Within r2SCAN+rVV10, La2SnN (space group #66) is found to have an EFG tensor eigenvalue Vzz for N of -1.42 ×10²¹ V/m², a N-site field-gradient asymmetry parameter of 0.69, a N NQCC (absolute value) of 0.701 MHz and a highest zero-field quadrupole resonance frequency of the N nuclei of 0.647 MHz. Within DFT (r2SCAN), Y3Sc3RuTe2 (space group #189) is found to have an EFG tensor eigenvalue Vzz for Ru of 8.36 ×10²¹ V/m², a Ru-site field-gradient asymmetry parameter of 0.00, a Ru NQCC (absolute value) of 93.0 MHz, a highest zero-field quadrupole resonance frequency of the Ru nuclei of 27.9 MHz, an EFG tensor eigenvalue Vzz for Te of -9.77 ×10²¹ V/m² and a Te-site field-gradient asymmetry parameter of 0.00. Within r2SCAN+rVV10, Sr2Bi4Sb (space group #69) is found to have an EFG tensor eigenvalue Vzz for Sr of 3.16 ×10²¹ V/m², a Sr-site field-gradient asymmetry parameter of 0.45, a Sr NQCC (absolute value) of 23.3 MHz, a highest zero-field quadrupole resonance frequency of the Sr nuclei of 3.82 MHz, an EFG tensor eigenvalue Vzz for Sb of 24.8 ×10²¹ V/m² and a Sb-site field-gradient asymmetry parameter of 0.05. Ca4AlTi3Si4O19F (space group #2) was studied in DFT (r2SCAN), where its EFG tensor eigenvalue Vzz for F equals 8.98 ×10²¹ V/m² and its F-site field-gradient asymmetry parameter equals 0.57. TiCu4Zn3 (space group P4/mmm) was studied in DFT (r2SCAN), where its EFG tensor eigenvalue Vzz for Ti equals -1.21 ×10²¹ V/m², its Ti-site field-gradient asymmetry parameter equals 0.00, its Ti NQCC (absolute value) equals 7.22 MHz, its highest zero-field quadrupole resonance frequency of the Ti nuclei equals 1.55 MHz, its EFG tensor eigenvalue Vzz for Cu equals 0.43 ×10²¹ V/m² and its Cu-site field-gradient asymmetry parameter equals 0.34. Within r2SCAN+rVV10, Ca2PbCdCl8 (space group P2/m) is found to have an EFG tensor eigenvalue Vzz for Ca of -0.77 ×10²¹ V/m², a Ca-site field-gradient asymmetry parameter of 0.94, a Ca NQCC (absolute value) of 0.759 MHz, a highest zero-field quadrupole resonance frequency of the Ca nuclei of 0.147 MHz, an EFG tensor eigenvalue Vzz for Pb of 7.47 ×10²¹ V/m² and a Pb-site field-gradient asymmetry parameter of 0.63. FeTe3O7Cl (space group P21/c) was studied in r2SCAN+U+rVV10, where its EFG tensor eigenvalue Vzz for Fe equals -3.21 ×10²¹ V/m², its Fe-site field-gradient asymmetry parameter equals 0.67, its EFG tensor eigenvalue Vzz for Cl equals 2.11 ×10²¹ V/m², its Cl-site field-gradient asymmetry parameter equals 0.86, its Cl NQCC (absolute value) equals 4.17 MHz and its highest zero-field quadrupole resonance frequency of the Cl nuclei equals 2.33 MHz. Sr6AgAu (space group #163) was studied in DFT (r2SCAN), where its EFG tensor eigenvalue Vzz for Sr equals -4.76 ×10²¹ V/m², its Sr-site field-gradient asymmetry parameter equals 0.38, its Sr NQCC (absolute value) equals 35.1 MHz, its highest zero-field quadrupole resonance frequency of the Sr nuclei equals 5.79 MHz, its EFG tensor eigenvalue Vzz for Ag equals 0.93 ×10²¹ V/m² and its Ag-site field-gradient asymmetry parameter equals 0.00. Within r2SCAN+U, FeGa2GeO6 (space group #15) is found to have an EFG tensor eigenvalue Vzz for Fe of 16.9 ×10²¹ V/m², a Fe-site field-gradient asymmetry parameter of 0.13, an EFG tensor eigenvalue Vzz for Ga of -5.57 ×10²¹ V/m², a Ga-site field-gradient asymmetry parameter of 0.82, a Ga NQCC (absolute value) of 23.0 MHz and a highest zero-field quadrupole resonance frequency of the Ga nuclei of 12.7 MHz. CsSnI3 (space group #62) was studied in r2SCAN+rVV10, where its EFG tensor eigenvalue Vzz for Cs equals 2.19 ×10²¹ V/m², its Cs-site field-gradient asymmetry parameter equals 0.23, its Cs NQCC (absolute value) equals 0.182 MHz, its highest zero-field quadrupole resonance frequency of the Cs nuclei equals 0.039 MHz, its EFG tensor eigenvalue Vzz for Sn equals 0.81 ×10²¹ V/m² and its Sn-site field-gradient asymmetry parameter equals 0.67. Within DFT (r2SCAN), Y3ZnN (space group #63) is found to have an EFG tensor eigenvalue Vzz for Zn of 5.03 ×10²¹ V/m², a Zn-site field-gradient asymmetry parameter of 0.34, a Zn NQCC (absolute value) of 14.8 MHz, a highest zero-field quadrupole resonance frequency of the Zn nuclei of 4.35 MHz, an EFG tensor eigenvalue Vzz for N of 0.54 ×10²¹ V/m² and a N-site field-gradient asymmetry parameter of 0.46. YIr2Al3 (space group #191) was studied in DFT (r2SCAN), where its EFG tensor eigenvalue Vzz for Y equals 13.6 ×10²¹ V/m², its Y-site field-gradient asymmetry parameter equals 0.00, its EFG tensor eigenvalue Vzz for Al equals 3.93 ×10²¹ V/m², its Al-site field-gradient asymmetry parameter equals 0.80, its Al NQCC (absolute value) equals 13.9 MHz and its highest zero-field quadrupole resonance frequency of the Al nuclei equals 3.81 MHz.